Computed values

We ran r2SCAN on Zn4Pd2Sr3 [C2/m, #12] and found that its imaginary part of the interband dielectric function at 3 eV is 6.1 and its imaginary part of the interband dielectric function at 5 eV is 2.5.
We ran r²SCAN+rVV10 on SrBi2Sb [P4/mmm] and found that its imaginary part of the interband dielectric function at 3 eV is 6.5 and its imaginary part of the interband dielectric function at 5 eV is 4.3.
We ran r2SCAN on Zn3Mg6Sr2 [P-62m, #189] and found that its imaginary part of the interband dielectric function at 0.5 eV is 94, its imaginary part of the interband dielectric function at 0.75 eV is 50, its imaginary part of the interband dielectric function at 1 eV is 46, its imaginary part of the interband dielectric function at 1.25 eV is 25, its imaginary part of the interband dielectric function at 1.5 eV is 15 and its imaginary part of the interband dielectric function at 2 eV is 5.7.
When Ir2Ta5Ti [P-4m2, #115] is calculated with r2SCAN, the imaginary part of the interband dielectric function at 0.5 eV is 72, the imaginary part of the interband dielectric function at 0.75 eV is 56, the imaginary part of the interband dielectric function at 1 eV is 51, the imaginary part of the interband dielectric function at 1.25 eV is 37, the imaginary part of the interband dielectric function at 1.5 eV is 39 and the imaginary part of the interband dielectric function at 2 eV is 39.
When Sc3Sb2O2 [C2/m, #12] is calculated with r2SCAN, the imaginary part of the interband dielectric function at 3 eV is 12 and the imaginary part of the interband dielectric function at 5 eV is 7.2.
We ran r²SCAN+rVV10 on Y2LaSb3 [P-3m1, #164] and found that its imaginary part of the interband dielectric function at 3 eV is 11 and its imaginary part of the interband dielectric function at 5 eV is 9.5.
When Sr2CaAuN [P4/mmm] is calculated with r²SCAN+rVV10, the imaginary part of the interband dielectric function at 3 eV is 5.7 and the imaginary part of the interband dielectric function at 5 eV is 5.8.
We ran r2SCAN on Zn2Pd8Ta [C2/m, #12] and found that its imaginary part of the interband dielectric function at 3 eV is 16 and its imaginary part of the interband dielectric function at 5 eV is 5.7.
When Ni3Mn2La [P6/mmm, #191] is calculated with r2SCAN, the imaginary part of the interband dielectric function at 0.5 eV is 42, the imaginary part of the interband dielectric function at 0.75 eV is 41, the imaginary part of the interband dielectric function at 1 eV is 35, the imaginary part of the interband dielectric function at 1.25 eV is 30, the imaginary part of the interband dielectric function at 1.5 eV is 27 and the imaginary part of the interband dielectric function at 2 eV is 21.
When Sn3Cu8Ca [P3m1, #156] is calculated with r2SCAN, the imaginary part of the interband dielectric function at 3 eV is 11 and the imaginary part of the interband dielectric function at 5 eV is 7.0.
We ran r2SCAN on Zn2MgLa8 [C2/m, #12] and found that its imaginary part of the interband dielectric function at 0.5 eV is 97, its imaginary part of the interband dielectric function at 0.75 eV is 62, its imaginary part of the interband dielectric function at 1 eV is 53, its imaginary part of the interband dielectric function at 1.25 eV is 44, its imaginary part of the interband dielectric function at 1.5 eV is 34 and its imaginary part of the interband dielectric function at 2 eV is 23.
When GaFe6Ge [P4/mmm, #123] is calculated with r2SCAN, the imaginary part of the interband dielectric function at 3 eV is 13 and the imaginary part of the interband dielectric function at 5 eV is 8.0.
We ran r2SCAN on SrPd4CuIn2 [R-3m] and found that its imaginary part of the interband dielectric function at 3 eV is 7.0 and its imaginary part of the interband dielectric function at 5 eV is 4.1.
We ran r2SCAN on V2CoPt [P4/mmm] and found that its imaginary part of the interband dielectric function at 0.5 eV is 24, its imaginary part of the interband dielectric function at 0.75 eV is 40, its imaginary part of the interband dielectric function at 1 eV is 43, its imaginary part of the interband dielectric function at 1.25 eV is 46, its imaginary part of the interband dielectric function at 1.5 eV is 45 and its imaginary part of the interband dielectric function at 2 eV is 33.
When LaAlGe [P63/mmc] is calculated with r2SCAN, the imaginary part of the interband dielectric function at 0.5 eV is 65, the imaginary part of the interband dielectric function at 0.75 eV is 40, the imaginary part of the interband dielectric function at 1 eV is 30, the imaginary part of the interband dielectric function at 1.25 eV is 28, the imaginary part of the interband dielectric function at 1.5 eV is 30 and the imaginary part of the interband dielectric function at 2 eV is 12.
When Al2Pd2MgSc [P-3m1, #164] is calculated with r2SCAN, the imaginary part of the interband dielectric function at 3 eV is 9.7 and the imaginary part of the interband dielectric function at 5 eV is 5.8.